Simulation summary

HfC [Fm-3m, #225], Si_C; r2SCAN meta-GGA (remark: not checked against measurements); Si impurity formation energy, referenced to bulk Si and diamond: 3.41 eV
α-cristobalite SiO2(101) at a hydroxyl coverage of 4.9 nm⁻² (one OH per silanol Si), reaction O-SiH2(NHtBu)* + OH → O-SiH(NHtBu)* + H2O (hydrogen abstraction by a radical; following O-H* + SiH2(NHtBu)2 → O-SiH2(NHtBu)* + tBuNH2; the grafted Si is bonded to one O of the surface), simulation box cross-sectional area: 1.63 nm2; r2SCAN+rVV10; post-step minus pre-step surface dipole moment per cell (outward positive, any released gas excluded): -0.04 e Å